DFT results

[r²SCAN] Cd2Cs (No. 74): interband ε2 (0.5 eV) = 35, interband ε2 (0.75 eV) = 19, interband ε2 (1 eV) = 16, interband ε2 (1.25 eV) = 12, interband ε2 (1.5 eV) = 10, interband ε2 (2 eV) = 13
[r2SCAN+rVV10] C15H10BrFO2S (P-1): electron effective mass = 3.80 m_e
[r²SCAN] Ni4Cu (Immm): daylight through a 10 nm film = 22 %, width of hyperbolic range = 0.00 eV, mean interband ε2 from 800 to 2500 nm = 46
[r2SCAN shifted to the HSE06 gap + SOC] Bi2MgCa2 (No. 36): refractive index at 589 nm (along a) = 4.30, refractive index at 589 nm (along b) = 4.28, refractive index at 589 nm (along c) = 4.28
[r²SCAN] Zn7Cu4Sr3 (No. 12): mean Bader basin volume (Sr) = 20.5 Å³, mean Bader basin volume (Cu) = 19.2 Å³, mean Bader basin volume (Zn) = 19.7 Å³
[r2SCAN+rVV10] UAc3K3S8 (No. 166): hole mass (in the ab plane) = 20 m_e
[r2SCAN+rVV10 shifted to the HSE06 gap] Rb2MnGeTe4 (I-42m): refractive index at long wavelengths = 2.56, electronic permittivity = 6.57, refractive index at 589 nm = 3.10, birefringence at long wavelengths = 0.305, birefringence at 589 nm = 0.644, onset of direct absorption at 1 per μm = 1.80 eV
[r²SCAN] AgPt6W (No. 123): mean Bader charge (W) = 1.49 e, mean Bader charge (Pt) = -0.29 e, mean Bader charge (Ag) = 0.27 e
[r2SCAN+rVV10] TeSe4 (No. 9): hole mass (at 2° from c) = 0.36 m_e, hole mass (along b) = 1.7 m_e, hole mass (at 2° from the normal to the bc plane) = 18 m_e
[r2SCAN+rVV10] C10H18CaCl2N2O4 (P21/c): hole density of states mass = 12 m_e, effective density of valence states at 300 K = 1.1e+21 per cm³, distance to the next valence band = 0.00 eV
[HSE06] CaKSbCl6 (No. 149): computed band gap = 4.37 eV
[r2SCAN+rVV10] GdNaTe4 (No. 125): mean spins with what they induce (Gd) = 7 μB
[HSE06] MoCrSe4 (No. 187): computed band gap = 0.00 eV
[r²SCAN] Sn4Ir3NiCa2 (No. 115): electrons per atom (filled shells, Sn 5p) = 2.9, band centre from the Fermi level (filled shells, Sn 5p) = -3.53 eV
[r²SCAN] AlZn2Ca (No. 63): interband ε2 (0.5 eV) = 34, interband ε2 (0.75 eV) = 28, interband ε2 (1 eV) = 24, interband ε2 (1.25 eV) = 32, interband ε2 (1.5 eV) = 38, interband ε2 (2 eV) = 22
[r²SCAN] Sc4NiSi8 (Pmm2): unscreened plasma energy of free electrons = 4.20 eV, least unscreened plasma energy over polarisations = 2.07 eV, lowest plasmon = 17.25 eV, sunlight absorbed by an opaque piece = 43 %, daylight through a 10 nm film = 22 %, width of hyperbolic range = 0.00 eV